Calculated properties

HfNTi2 (Cmc21, orthorhombic) by DFT-PBEsol → density of states within about 0.2 eV of the Fermi level 0.706 states/eV per atom
AlPd2Y (P63/mmc, hexagonal), +2% biaxial strain in the (0001) plane, other dimensions held by vdW-DF2 → density of states within about 0.2 eV of the Fermi level 0.547 states/eV per atom
AuNiS2 (C2/c) by optPBE-vdW → density of states within about 0.2 eV of the Fermi level 0.506 states/eV per atom
Al2Cu3Nb2Rh (P3m1, trigonal) by DFT (LDA) → density of states within about 0.2 eV of the Fermi level 0.468 states/eV per atom
InSc2Se (R3m, rhombohedral), on the lattice of Sc2InS by optB86b-vdW → density of states within about 0.2 eV of the Fermi level 0.641 states/eV per atom, mean Fermi velocity 3.431 10⁵ m/s
Zr4MoCo (I422) by DFT-r2SCAN → density of states within about 0.2 eV of the Fermi level 1.223 states/eV per atom
LaN4Sr5 (C2/m, monoclinic) by OFR2 (remark: doubtful: the average over energy may be far from the value at the Fermi level itself, and can even change the other way) → density of states within about 0.2 eV of the Fermi level 0.327 states/eV per atom
CaCuO2 (P4/mmm, tetragonal) by WC → density of states within about 0.2 eV of the Fermi level 0.176 states/eV per atom, mean Fermi velocity 6.687 10⁵ m/s
CsCl-type FeSi, +0.5% biaxial strain in the (111) plane by vdW-DF3-opt2 (remark: doubtful: the k-mesh, or the interpolation on it, may be too coarse) → density of states within about 0.2 eV of the Fermi level 0.367 states/eV per atom, mean Fermi velocity 1.710 10⁵ m/s
V3Ni (Pm-3n) by DFT-r2SCAN → density of states within about 0.2 eV of the Fermi level 1.373 states/eV per atom
C2Sn2TiZr3 (P3m1, trigonal) by optB86b-vdW → density of states within about 0.2 eV of the Fermi level 0.441 states/eV per atom
Hf2Fe2RhPdAl2 (P-4m2) by HSE12s (remark: doubtful: the run may have ended in a false, metastable or unconverged electronic or spin state) → density of states within about 0.2 eV of the Fermi level 0.117 states/eV per atom, spin polarisation near the Fermi level 98.94 %, largest spin moment on one atom 1.045 μB
CoNi2 (Cmcm) by HSE03 → density of states within about 0.2 eV of the Fermi level 0.410 states/eV per atom, spin polarisation near the Fermi level -47.74 %, largest spin moment on one atom 2.216 μB
Mn7Ru (I4/mmm, tetragonal) by DFT-PBEsol → density of states within about 0.2 eV of the Fermi level 1.291 states/eV per atom, spin polarisation near the Fermi level -2.10 %, largest spin moment on one atom 2.002 μB
NiPRh (P4/nmm, tetragonal) by HSEsol → density of states within about 0.2 eV of the Fermi level 0.083 states/eV per atom
BiIn (P4/nmm, tetragonal), -2% uniaxial strain along [110] by DFT-r2SCAN (remark: doubtful: the k-mesh, or the interpolation on it, may be too coarse) → density of states within about 0.2 eV of the Fermi level 0.227 states/eV per atom, mean Fermi velocity 6.057 10⁵ m/s
CoNi3Sn2 (P-3m1), -2.4% biaxial strain in the (0001) plane by HISS → density of states within about 0.2 eV of the Fermi level 0.419 states/eV per atom
Ag3Cu3Sn2 (Pmmm, orthorhombic) by DFT-HSE06 → density of states within about 0.2 eV of the Fermi level 0.225 states/eV per atom
AuV8 (I4/mmm, tetragonal), +2% uniaxial strain along [001] by DFT (LDA) → density of states within about 0.2 eV of the Fermi level 1.032 states/eV per atom
cubic BaFeO3, +1.2% uniaxial strain along [111] by SCAN → density of states within about 0.2 eV of the Fermi level 0.135 states/eV per atom, spin polarisation near the Fermi level 66.73 %, largest spin moment on one atom 3.458 μB
Ir3W (Pm-3m, cubic) by DFT (LDA) → density of states within about 0.2 eV of the Fermi level 0.680 states/eV per atom, mean Fermi velocity 4.777 10⁵ m/s
YPt2Ge2 (P4/nmm), at 12 GPa by r²SCAN-L → density of states within about 0.2 eV of the Fermi level 0.432 states/eV per atom
Ag2CuIn2Pt (P3m1, trigonal) by DFT-PBEsol → density of states within about 0.2 eV of the Fermi level 0.252 states/eV per atom
HfIn5Pt (P4/mmm, tetragonal) by DFT-HSE06 → density of states within about 0.2 eV of the Fermi level 0.338 states/eV per atom
AuBa5Zn4 (P4/mmm, tetragonal) by DFT-HSE06 → density of states within about 0.2 eV of the Fermi level 0.802 states/eV per atom, shear modulus (Hill average) 12.97 GPa, Young's modulus (Hill average) 32.52 GPa, elastic constant C11 35.89 GPa, elastic constant C12 15.19 GPa, elastic constant C13 15.25 GPa
SnC (P-4m2) by HSEsol → density of states within about 0.2 eV of the Fermi level 0.252 states/eV per atom
Mn4Pt3 (R3, rhombohedral) by DFT-r2SCAN (remark: not the ground state) → density of states within about 0.2 eV of the Fermi level 0.585 states/eV per atom, spin polarisation near the Fermi level -41.75 %, largest spin moment on one atom 4.082 μB
AgNi3 (Pmm2, orthorhombic) by DFT (LDA) → density of states within about 0.2 eV of the Fermi level 1.546 states/eV per atom, mean Fermi velocity 1.780 10⁵ m/s, spin polarisation near the Fermi level -73.56 %, largest spin moment on one atom 0.527 μB, magnetocrystalline anisotropy (positive for an easy axis) -0.023 meV/atom, magnetocrystalline anisotropy per volume (positive for an easy axis) -0.322 MJ/m³
NbS2 (R-3m) by DFT (LDA) → density of states within about 0.2 eV of the Fermi level 0.636 states/eV per atom, mean Fermi velocity 4.184 10⁵ m/s
C2HfTa (R-3m, rhombohedral) by SCAN → density of states within about 0.2 eV of the Fermi level 0.271 states/eV per atom, mean Fermi velocity 7.741 10⁵ m/s
CuRh (Pm-3m, cubic) by revTPSS → density of states within about 0.2 eV of the Fermi level 1.113 states/eV per atom, mean Fermi velocity 3.540 10⁵ m/s, spin polarisation near the Fermi level -36.88 %, largest spin moment on one atom 0.844 μB
Al3Cu4Sn3 (P3m1, trigonal) by DFT-PBEsol (remark: doubtful) → density of states within about 0.2 eV of the Fermi level 0.269 states/eV per atom